First-principles data

## Ni3In [P63/mmc], Ag substituting for In, 1 in 6
DFT-HSE06 results
remark: doubtful: it includes the strain energy of another functional's geometry
ΔE_sub: 1.1 eV

## Nb2CuCS2 [P3m1], substitutional Sn on the Nb site (Sn_Nb) (3-fold site), 1 in 8
BEEF-vdW results
remark: doubtful: it includes the strain energy of another functional's geometry
ΔE_sub: 4.8 eV

## Ga2Al3N4P [R3m], substitutional C on the N site (C_N) (site 3 of 4), 1 in 12
optB88-vdW results
remark: doubtful: it includes the strain energy of another functional's geometry
ΔE_sub: 1.9 eV

## ordered Ga0.25Al0.75P0.5Sb0.5 [Amm2], substitutional In on the Ga site (In_Ga), 1 in 4
DFT-PBEsol results
ΔE_sub: 0.2 eV

## indium antimonide [P3m1], substitutional Sn on the Sb site (Sn_Sb), 1 in 18
DFT-PBEsol results
remark: doubtful
ΔE_sub: 0.6 eV

## Cs2PdSb2 [C2/c], substitutional Ag on the Pd site (Ag_Pd), 1 in 6
DFT-HSE06 results
remark: doubtful: it includes the strain energy of another functional's geometry
ΔE_sub: 1.4 eV

## SC16 gallium arsenide [Pa-3], substitutional Sc on the Ga site (Sc_Ga), 1 in 16
r²SCAN-L results
remark: doubtful: it includes the strain energy of another functional's geometry
ΔE_sub: -1.1 eV

## yttrium hexaboride [Pm-3m], substitutional Ga on the B site (Ga_B), 1 in 24
PET-OMat-S (machine-learned potential) results
ΔE_sub: 3.3 eV